First-principles data

According to DFT (PBE), KAlSbCl₇ [Cc] has a heat of formation of -1.45 eV per atom. According to r2SCAN meta-GGA, TmMn₆GaSn₅ [P6̄m2] has a heat of formation of -0.20 eV per atom. At the DFT (PBEsol) level, Zr₃RhO [Cmcm] shows a heat of formation of -1.49 eV per atom. According to r2SCAN+rVV10, alpha-CdSO₄ has a heat of formation of -1.58 eV per atom. Experiment gives it a formation enthalpy of -1.612 eV/atom (single crystal, 298 K). At the r2SCAN meta-GGA level, Li₄MgCrN₄ [I4̄2m] (no spin) shows a heat of formation of -0.63 eV per atom. According to r2SCAN meta-GGA, RbO₄ [I422] has a heat of formation of -0.40 eV per atom. According to r2SCAN meta-GGA, CaNi₂Cd₂Zn [P6/mmm] has a heat of formation of -0.17 eV per atom. At the r2SCAN+rVV10 level, CaFeO2Br [C2/m] shows a heat of formation of -2.24 eV per atom. At the r2SCAN+rVV10 level, MgInGaTe₄ [I4̄] shows a heat of formation of -0.58 eV per atom. According to r2SCAN+U, MnSbF₈ [C2/c] has a heat of formation of -2.52 eV per atom. According to r2SCAN meta-GGA, NaLiCoN [Pmmm] has a heat of formation of -0.24 eV per atom. At the r2SCAN meta-GGA level, SrLu₂O(BO₃)₂ [Amm2] shows a heat of formation of -3.13 eV per atom. At the r2SCAN+rVV10 level, LiBeP [P4/nmm] shows a heat of formation of -0.66 eV per atom. According to r2SCAN meta-GGA, YPdAs [P-62m] has a heat of formation of -1.29 eV per atom. At the r2SCAN meta-GGA level, Ca₂Ga₂O₅ [Ima2] shows a heat of formation of -2.63 eV per atom. According to r2SCAN meta-GGA, Mn₂Co₄SnSb [P4/mmm] has a heat of formation of -0.16 eV per atom. At the r2SCAN+D4 level, As3OS5I [P-1] shows a heat of formation of -0.21 eV per atom. According to DFT (PBE), Ni₂CoF₆ [P312] has a heat of formation of -1.68 eV per atom. According to r2SCAN+rVV10, La₂TeI₂ [P3̄m1] has a heat of formation of -1.73 eV per atom. According to r2SCAN meta-GGA, SrRh3Zn2 [P6/mmm] has a heat of formation of -0.39 eV per atom. At the r2SCAN meta-GGA level, LaSi2 [P6/mmm] shows a heat of formation of -0.67 eV per atom. In experiments on LaSi2 (I41/amd), the formation enthalpy is -44.4 kcal/mol, or -0.642 eV/atom (298 K). According to r2SCAN meta-GGA, EuSO₄ [P3̄m1] has a heat of formation of -2.22 eV per atom. At the DFT (PBE) level, BaHgO₂ [R3̄m] shows a heat of formation of -1.66 eV per atom. According to r2SCAN meta-GGA, Y(SeH)Se [P2₁/m] has a heat of formation of -1.35 eV per atom. At the r2SCAN meta-GGA level, Eu6PbSnO2 [Fm-3m] shows a heat of formation of -1.72 eV per atom. According to r2SCAN meta-GGA, LuTa₂B₆ [P6/mmm] has a heat of formation of -0.80 eV per atom. According to r2SCAN meta-GGA, ThRh₂Sn [I4/mmm] (no spin) has a heat of formation of -0.70 eV per atom. At the r2SCAN+rVV10 level, W₃Mo₂Se₆Cl₆ [P31m] shows a heat of formation of -0.87 eV per atom. At the r2SCAN+rVV10 level, CuHg2InSe4 [Cm] shows a heat of formation of -0.36 eV per atom. At the r2SCAN meta-GGA level, Cs₂SrSn₄ [P2₁/m] shows a heat of formation of -0.49 eV per atom. At the DFT (PBE) level, LiAu3Sn4 [P63mc] shows a heat of formation of -0.29 eV per atom. At the r2SCAN+rVV10 level, NaGdGeO₄ [Pnma] shows a heat of formation of -2.67 eV per atom.